When Cs2KRbS6 [Cm, no. 8] is calculated with DFT-PBEsol, the aggregate compressional wave velocity VP is 2.918 km/s, the isotropic aggregate VS is 1.626 km/s and the ΘD (elastic) is 173.0 K.
We ran DFT-PBE on Mg2ZnO3 (001) [Immm, no. 71] (13.6 Å film) and found that its surface energy per unit area is 1.99 J/m^2.
We ran DFT-r2SCAN on a neutral H_i center in graphite (C) [P63/mmc, no. 194] (36-atom cell) and found that its net magnetic moment of the simulation cell (spin only) is 1 μB and its max. atomic spin moment ms is 0.096 μB.
When NaLiS3 [Cmc21, no. 36] is calculated with DFT-PBE, the hole effective mass mh* harmonically averaged over directions is 1.385 m0.
We ran DFT (LDA) on S substituting for N (site 1 of 2) in orthorhombic MgSiN2 [Pna21] (1 in 16) (remark: doubtful: it includes the strain energy of another functional's geometry) and found that its substitution energy E_sub is 4.52 eV.
When PtNiSi2 [Pmc21, no. 26] is calculated with DFT-PBEsol, the a-axis lattice constant is 3.449 Å, the lattice constant b is 5.780 Å and the c-axis length is 5.346 Å.
We ran PET-OMat-S (machine-learned potential) on Zr substituting for Ti (site 3 of 3) in HfTi3C2N2 [Pm] (1 in 12) and found that its substitution energy E_sub is 0.28 eV.
We ran RPBE on m-HfO2 (010) (5.2 Å film) (remark: doubtful: it includes the strain energy of another functional's geometry) and found that its surface energy per unit area is 2.23 J/m^2.